Calculated properties

Q: What does DFT-LDA give for PbTiO4 in Cmmm (+2.4% biaxial strain in the (001) plane)?
A: The hole effective mass (harmonic mean over directions) is 1.821 m_0, the E_strained − E_unstrained is 11.58 meV per atom and the average in-plane stress (tensile positive) is 6.642 GPa.

Task: estimate the optB88-vdW result for Al3Sb2Bi in I-4m2.
Answer: hole effective mass (harmonic mean over directions) 0.097 m_0, Voigt–Reuss–Hill shear modulus 26.67 GPa, E_VRH 67.00 GPa, C11 86.34 GPa and C12 17.66 GPa